formula  symmetry  case  method  calculated E_gap [eV]
Mn3Al2B2  Cmmm  (100) surface, 5.7 Å film  DFT-PBEsol  0.00